Formula; Symmetry; Case; Functional; Result; measured
B3 beryllium telluride; -; at 2 GPa; PET-OMAD-S+D3(BJ) (machine-learned potential); volume 20.7 Å³/atom; -
rhombohedral aluminum carbide; -; -; DFT (PBEsol); energy of formation -0.11 eV/atom; formation enthalpy = -209 kJ/mol, or -0.309 eV/atom (298 K)
ordered GaSb0.75As0.25; #215; -; DFT (PBE); "density of states within about 0.4 eV of the Fermi level 0.041 states/eV per atom; energy of mixing from GaSb and GaAs in the F-43m structure 19.64 meV/atom"; -
PtAu; P4/mmm; -; DFT (PBE); volume 16.7 Å³/atom; -
ordered Sn0.25Si0.75; #115; -; PET-OMat-S (machine-learned potential); volume 23.8 Å³/atom; -
alpha-titanium; -; -3.6% biaxial strain in the (0001) plane, other dimensions held; DFT (PBEsol); "resistivity times mean free path, ρλ (along c) 8.670 10⁻¹⁶ Ω m²; energy relative to the unstrained cell 39.80 meV/atom; mean in-plane stress, positive in tension -11.29 GPa"; -
rocksalt strontium selenide; -; -2.4% uniaxial strain along [110]; revPBE; "hole mass (harmonic mean over directions) 0.447 m_e; energy relative to the unstrained cell 3.542 meV/atom; uniaxial stress, positive in tension -1.434 GPa"; -
C (carbon); #227; +2% biaxial strain in the (001) plane; revPBE; hole mass (harmonic mean over directions) 0.332 m_e; C (diamond, Fd-3m): hole mass = 1.1 m_e (single crystal, effective mass from Hall data, natural p-type, Hall measurements)